First-principles data

fluorinated anatase TiO2(101), with 5.2 terminal F and 5.2 bridging F per nm², C atom (bonded to 3 H and C; one of 2 alike) of intact adsorbed iPrOH, coverage 0.86 per nm² by PBEsol ΔSCF on r²SCAN+rVV10 geometries (remark: its lab check passed, but had no case like this) → core-level C 1s binding energy (from the vacuum level of the adsorbate-free surface, calibrated to one measured line) 290.94 eV